First-principles data

formula	space group	system	functional	remark	result
fluorinated wurtzite ZnO(101̄0) (F coverage 11.9 nm⁻²)	-	C atom (in C2H6Al; bonded to 3 H and Al) of reacted AlMe2Cl (split into C2H6Al (on F, O and Zn) and Cl (on Zn)), adsorption density 0.75 nm⁻²	HSE06 ΔSCF on r2SCAN+rVV10 geometries	not checked against measurements; the surface is metastable, as it has a lower form; other products may be lower	core-level C 1s binding-energy shift (relative to C bonded to 3 H and Al in gaseous AlMe2Cl) -0.89 eV
vacancy of In beside an adatom of H in free-standing monolayer InSe	-	-	r2SCAN+rVV10	such values missed their lab check	transition level above valence band (0/-1) 2.12 eV; transition level below conduction band (0/-1) -0.04 eV; transition level relative to the vacuum level (0/-1) -4.15 eV; transition level above valence band (-1/-2) 2.38 eV; transition level below conduction band (-1/-2) -0.31 eV; transition level relative to the vacuum level (-1/-2) -3.89 eV
clean amorphous InGaZnO₄ surface	-	one impact of a neutral 5 eV Cl atom, incident normal to the surface, aimed at a point 0.1 Å from the highest In atom, on a line 1.69 Å from O at the top and 0.10 Å from In 1.2 Å under the top, slab at 0 K, depths below the host's highest atom, with negative values above it	r2SCAN molecular dynamics	one trajectory, not a mean; a learned potential made the glass	gain in potential energy (at 1.3 fs) -0.17 eV; gain in potential energy (at 13.1 fs) -0.38 eV; gain in potential energy (at 24.6 fs) -0.59 eV; gain in potential energy (at 36.4 fs) 0.37 eV; gain in potential energy (at 47.5 fs) 3.34 eV; gain in potential energy (at 64.3 fs) 0.74 eV
pristine Al(111)	-	C atom (in C12H10Co2O6; bonded to 2 C and 2 Co) of reacted dicobalt hexacarbonyl tert-butylacetylene (rearranged), adsorption density 0.91 nm⁻²	PBEsol ΔSCF on r2SCAN+rVV10 geometries	its lab check passed, but had no case like this; other products may be lower; a charge-transfer final state, so the main line may lie higher	core-level C 1s binding energy (from the Fermi level, calibrated to one measured line) 284.31 eV
SiO₂(101) surface in the α-cristobalite phase with a silanol number of 4.9 OH/nm² (single silanols)	-	etch step (*O)SiF(CH3)2 + HF(g) + NH3(g) → *OH + NH3(g) + SiF2(CH3)2(g) (HF breaking the last Si-O back bond, with NH3 as the proton's relay), 1.63 nm² supercell	RPBE//r2SCAN+rVV10	not checked against measurements; a proton is already shared or passed in the adsorbed state	co-adsorption energy of both molecules before reaction (negative if bound) -0.97 eV
cubic Y2O3	Ia-3	N on O's site next to a vacancy of Y, charge +2, C1 symmetry, local vibrational mode: the highest of 3	r²SCAN	-	share of the mode's kinetic energy (on the defect's N) 0.52; share of the mode's kinetic energy (on an O 1.26 Å from the defect's N) 0.32; share of the mode's kinetic energy (on an O 1.27 Å from the defect's N) 0.17; angle of the motion from a ⟨111⟩ direction (for the defect's N) 10 degrees
SiH₃F(ads) → SiH₃(ads) + F(ads) on CoSi₂(110) with mixed Co/Si termination	-	-	harmonic transition-state theory on rev-vdW-DF2	this method missed its lab check on barriers; it probably has a faster way to split; only an estimate, as no saddle converged; a reactant or product has no intact minimum	log10 of the backward rate constant in s⁻¹ (300 °C, per site at unit coverages) 5.7
m-zirconia	-	Si_{Zr}–Ta_{Zr} center, charge 0, spin 1/2, about C1 symmetry, nucleus: O with 3 Zr at 2.08 to 2.14 Å, 2.79 Å from the atom with the most spin	HSE06	this charge is never the stable one	principal ¹⁷O hyperfine value (smallest in size) -41.4 MHz; principal ¹⁷O hyperfine value (middle in size) -41.6 MHz; principal ¹⁷O hyperfine value (largest in size) -55.4 MHz; core-polarization part of the isotropic ¹⁷O hyperfine coupling 2.94 MHz
Ir	Fm-3m	solute Mn on the (111) surface, unreconstructed, with the B step (close-packed, with a triangular microfacet), on the vicinal (332) surface with terraces 12.5 Å wide, one Mn per 8.1 Å of step	r2SCAN+rVV10 on rescaled PBEsol geometries	this method missed its lab check; a single point with large forces left, so relaxing it would change the energy	binding energy to the step (from its best terrace site to its best step site, positive if it gathers at steps) 0.45 eV; change in the step energy per length (on moving the Mn from the terrace to the step) -55 meV/Å; log10 of the ratio of its best step site's occupancy to its best terrace site's (dilute Boltzmann estimate at 25 °C) 7.6; log10 of the ratio of its best step site's occupancy to its best terrace site's (dilute Boltzmann estimate at 200 °C) 4.8; log10 of the ratio of its best step site's occupancy to its best terrace site's (dilute Boltzmann estimate at 400 °C) 3.4
indium phosphide	-	Mg_{In}–N_{P} center, charge -1, C3v symmetry, atom: the defect's N, with 1 Mg and 3 In as neighbours	r²SCAN	-	single-atom (Einstein) wavenumber (stiffest axis, with all other atoms held) 441 cm-1; single-atom (Einstein) wavenumber (middle axis, with all other atoms held) 441 cm-1; single-atom (Einstein) wavenumber (softest axis, with all other atoms held) 426 cm-1
In-Ga-Zn oxide (amorphous, 3:1:1 metal atomic ratio)	-	O atom (bonded to 2 In, 1 Ga and 1 Zn; 3.55 Å from the defect) at interstitial H (charge -1; as a hydroxyl; nearest metals In at 2.6 Å, Zn at 2.8 Å, In at 2.8 Å, In at 2.9 Å and In at 3.0 Å)	LAK on r2SCAN geometries	such values missed their lab check; a learned potential made the glass; it may ionize in a larger cell; metals trap two of the electrons, and in HSE06 such forms are almost never as stable as charge +1; includes a lasting rearrangement of the glass	quadrupole coupling C_Q of ¹⁷O -2.18 MHz
transition state for the gas-phase protolysis reaction RuO(OH)F₃ + H₂O → RuO(OH)₂F₂ + HF	-	on the S = 0 spin surface	ωB97X-D3(BJ)	-	magnitude of the imaginary frequency 589 cm-1; total Hirshfeld charge on the first reactant's atoms -0.05 e
Ni(iPr-amd)2 adsorbed on Ni/Si-terminated NiSi(010) (axes b < a < c)	-	iPr-amd: N,N'-diisopropylacetamidinate	optB88-vdW//rev-vdW-DF2	the same calculation in rev-vdW-DF2 missed its lab check on binding energies; the surface itself rearranges	harmonic free energy of adsorption at 10 Pa (200 °C) -2.05 eV; harmonic free energy of adsorption at 10 Pa (300 °C) -1.68 eV; harmonic free energy of adsorption at 10 Pa (400 °C) -1.31 eV
outward diffusion of H at the W(100) surface	-	1.2 H atoms/nm², from its most stable site up to 2.15 Å deep to that on the surface, no tunneling	RPBE + harmonic transition-state theory on rescaled rev-vdW-DF2 geometries and vibrations	the same calculation in rev-vdW-DF2 missed its lab check; almost no barrier, so only a formal rate	log10 of the rate constant in s⁻¹ (200 °C) 13.0; log10 of the rate constant in s⁻¹ (300 °C) 13.1; log10 of the rate constant in s⁻¹ (400 °C) 13.1
glassy GeS₂	-	reaction Ge-S + HCl → Ge-Cl + H-S of one molecule with one Ge-S bond, via the lowest-energy TS located among the bonds studied	PBE0-D3(BJ) on r2SCAN+rVV10 geometries	barely checked against measurements; a learned potential made the glass; probably about 0.2 eV too low, to judge by coupled cluster on molecules; the molecule may have easier ways to react; the attacked bond doesn't fully break	activation barrier (from the molecule's lowest state beside the bond) 0.11 eV
near-interfacial V_O center in the SiO₂ (amorphous)/β-Ga₂O₃(2̄01) stack	-	2.9 Å from interface 1 on the β-Ga₂O₃ side, 4-fold Ga-coordinated site	r²SCAN	one site in one model; not converged with the cell's size; the same calculation in HSE06 missed its lab check	transition level above valence band of β-Ga2O3 (+2/0) 2.08 eV; transition level above valence band of β-Ga2O3 (0/-2) 2.87 eV
BN	F-43m	Cu on B's site, charge -1, spin 1/2, about Cs symmetry	PBEsol on HSE06 geometries	-	net spin on all the B atoms 0.04 electrons; net spin on all the Cu atoms 0.44 electrons; net spin on all the N atoms 0.52 electrons
a free-standing (101) film of 6 cation layers cut from anatase (I41/amd) TiO2	-	2×1 cell, bare, doped with 1 Ba for Ti and 1 O vacancy per 39 Å² cell, dopants in the second cation layer	one-shot HSE06 on r2SCAN+rVV10 orbitals and geometries	the same calculation in r2SCAN+rVV10 missed its lab check	segregation energy from the film's middle (negative if favorable) -0.803 eV per Ba
PZT 50/50	No. 160	Sc_{Pb} center, substitutional site 3a, coordination number 9 with O ligands, mean bond length at the site 2.77 Å	HSE06	this charge state isn't settled	distance from the Sc atom to its nearest neighbour, O (charge +1) 2.01 Å; displacement of the Sc atom from the lattice site (charge +1) 0.88 Å; distance from the Sc atom to its nearest neighbour, O (charge 0) 2.00 Å; displacement of the Sc atom from the lattice site (charge 0) 0.89 Å
rutile TiO2	P42/mnm	Ir on Ti's site, charge 0, spin 1/2, about C2h symmetry	DD-PBE0 on HSE06 geometries	-	net spin on all the Ir atoms 0.62 electrons; net spin on all the O atoms 0.37 electrons; net spin on all the Ti atoms 0.01 electrons
tantalum hemicarbide	No. 164	Sb diffusing by the vacancy mechanism, substitutional on the Ta site, paired with a Ta vacancy, chemical potentials limited by the elemental phases or spontaneous vacancy formation, competing compounds neglected	r²SCAN	this method missed its lab check; diffusion in real samples may be far faster	activation energy of diffusion with equilibrium vacancies (Ta-rich) 8.49 eV; activation energy of diffusion with equilibrium vacancies (C-rich) 7.39 eV
RhCl₃ adsorbed on Rh(111) already carrying 9.9 CO adsorbates per square nanometre	-	1.01 nm² surface supercell	RPBE//rev-vdW-DF2	the same calculation in rev-vdW-DF2 missed its lab check on clean surfaces; an adsorbed state may be short-lived; it may split as it lands	change in adsorption energy from the clean surface (positive if weaker) 4.64 eV
monoclinic HfO2	P21/c	Sr on Hf's site next to interstitial Li, net spin 0 μB at charge +1 and 1 μB at charge 0	HSE06	one charge is never the lowest (negative U)	mass-weighted displacement ΔQ between the charge states (+1/0) 7.72 amu^½ Å; largest displacement of an atom between the charge states (+1/0) 1.50 Å
Ge(110) surface with each topmost Ge atom bonded to one H atom	-	etch step (*Ge)(*GeH)GeI2 + HI(g) → (*Ge)GeI3 + *GeH2 (HI breaking the Ge-Ge chain bond; once the site has reacted with 1 HI), 1.36 nm² supercell	RPBE//r2SCAN+rVV10	not checked against measurements; other bonds change too	reaction energy (from the separated reactants to the product) -1.44 eV